{"formula": "rhombohedral CsLaTe2", "sg": "R3m", "case": "-1.2% uniaxial strain along [11-20]", "xc": "r2SCAN", "volume [Å³/atom]": 44}
{"formula": "tetragonal LiYSe2", "sg": "I4_1/amd", "xc": "PET-OMat-S (machine-learned potential)", "volume [Å³/atom]": 23}
{"formula": "trigonal BaSr2Sb2", "sg": "P-3m1", "xc": "PET-OMAD-S (machine-learned potential)", "volume [Å³/atom]": 39}
{"formula": "monoclinic ordered Mg0.75Zn0.25Se0.25Te0.75", "sg": "Cm", "case": "+0.75% biaxial strain in the (100) plane", "xc": "r2SCAN", "volume [Å³/atom]": 31}
{"formula": "trigonal La5YO9", "sg": "P31m", "xc": "SevenNet-0 (machine-learned potential)", "volume [Å³/atom]": 16}
{"formula": "orthorhombic MnInNO", "sg": "Pmc2_1", "xc": "HSE06", "remark": "not the ground state", "volume [Å³/atom]": 15}
{"formula": "NbNi5", "sg": "F-43m", "case": "at 6 GPa", "xc": "r2SCAN", "volume [Å³/atom]": 11}
{"formula": "tetragonal zinc silicon nitride", "sg": "I-42d", "case": "+3% biaxial strain in the (110) plane", "xc": "HSE06", "volume [Å³/atom]": 11}